First-principles data

trigonal Ba3AlSb2O9 (space group P-3m1), point defect S_O (next to 2 Sb), 1 in every 18 substituted by r²SCAN -> unit cell dimension a 5.809 Å, c lattice constant 7.181 Å, mean dopant–neighbour distance over the 2 closest atoms 2.397 Å, atomic volume change ΔΩ/Ω0 4.096 %
tetragonal B2CS (space group I-42d), (110) surface plane, slab thickness = 7.3 Å by r2SCAN+rVV10 -> valence band maximum below the vacuum level 5.20 eV
Ti2ZnN MAX phase by LDA -> density of states within about 0.4 eV of the Fermi energy 0.567 states/eV per atom
NaLiO2 (space group P63/mmc), (11-20) surface, 8.2 Å film by SCAN+rVV10 -> CBM depth below vacuum 1.66 eV
Pt2S2SeTe (space group P2/m), neutral Pt-on-Te antisite, 24-atom cell by r²SCAN -> density of states within about 0.4 eV of the Fermi energy 0.114 states/eV per atom
rhombohedral Ga2SnI6 (space group R3), isolated sheet, 2 ML by HSE06+D3 -> cleavage energy 0.11 J/m^2
tetragonal ReGa3 (space group P42/mnm), (100) surface plane, slab thickness = 9.7 Å by r²SCAN (remark: doubtful: it includes the strain energy of another functional's geometry) -> E_surf 1.80 J/m^2
rhombohedral Nb7Pt (space group R-3m), point defect Pd_Pt, 1 in every 4 substituted by r²SCAN -> unit cell dimension a 9.323 Å, c lattice constant 11.19 Å, mean dopant–neighbour distance over the 14 closest atoms 3.034 Å, atomic volume change ΔΩ/Ω0 0.053 %
tetragonal NbRh8 (space group I4/mmm), (001) surface plane, slab thickness = 5.7 Å by r2SCAN+rVV10 -> computed bandgap energy 0.00 eV
tetragonal V5RhPt4 (space group P4/mmm) by vdW-DF3-opt1 (remark: doubtful: it includes the strain energy of another functional's geometry) -> formation energy per atom -0.53 eV/atom
rhombohedral ordered Mg0.25Hg0.75Se0.25Te0.75 (space group R3m), point defect S_Te (next to 1 Hg and 3 Mg), 1 in every 12 substituted by MACE-MPA-0 (machine-learned potential) -> energy of substitution -0.56 eV
tetragonal CaPt4Si2 (space group P42/mnm) by r²SCAN -> unit cell dimension a 7.798 Å, c lattice constant 3.781 Å
monoclinic Hf2PtGa2 (space group C2/m), point defect Y_Hf (10-fold site), 1 in every 12 substituted by HSE06 -> density of states within about 0.4 eV of the Fermi energy 0.482 states/eV per atom
hexagonal FePt5 (space group P-62m), (10-10) surface plane, slab thickness = 4.1 Å by HSE03 -> computed bandgap energy 0.00 eV
monoclinic La2PtGa (space group P21/m), (010) surface plane, slab thickness = 8.6 Å by PBEsol -> computed bandgap energy 0.00 eV
CsReCl6, (11-20) slab, approximately 14 Å thick, indexed in the unit cell of the ordered structure by PBEsol -> density of states within about 0.2 eV of the Fermi energy 0.662 states/eV per atom, spin polarization near EF 99.99 %, maximum local spin moment 1.269 Bohr magnetons
La2AgNi3As4 (space group P-4m2) by PBEsol+DMFT -> long-time d-shell moment in the paramagnet (maximum over sites) 0.120 Bohr magnetons, maximum instantaneous local moment of a d shell 0.994 Bohr magnetons, mass enhancement factor 1.270
tetragonal Na2CdSiSe4 (space group I-42m), (100) surface plane, slab thickness = 11.2 Å by HISS -> computed bandgap energy 3.36 eV
monoclinic SrWO4 (space group C2/c) by r²SCAN -> computed largest eigenvalue gap in the neighborhood of the Fermi level 4.841 eV, computed HOMO-LUMO energy gap ΔEHL 4.841 eV
tetragonal SrZn2GeSi (space group I4mm), (100) surface plane, slab thickness = 4.3 Å by N12 (remark: doubtful: it includes the strain energy of another functional's geometry) -> E_surf 0.89 J/m^2
rhombohedral Hf2Ti2Cr3N7 (space group R3m), point defect C_N (site 6 of 7), C doping level: 4.76% by PBEsol -> density of states within about 0.4 eV of the Fermi energy 0.328 states/eV per atom, spin polarization near EF -20.58 %, total magnetic moment per cell 17.3 Bohr magnetons, maximum local spin moment 1.955 Bohr magnetons
orthorhombic RhPt2B (space group Pmmn), point defect V_Pt⁰, 32-atom host supercell, chemical potentials taken from the elemental phases by PET-MAD-S 1.6 (machine-learned potential) -> defect formation enthalpy ΔHf 1.33 eV
monoclinic ordered Cd0.2Zn0.8S0.4Te0.6 (space group Cm), (010) surface plane, slab thickness = 8.3 Å by optPBE-vdW -> computed bandgap energy 1.80 eV
trigonal Ir2CoAl (space group P3m1), (11-20) surface plane, slab thickness = 4.1 Å by r²SCAN -> computed bandgap energy 0.00 eV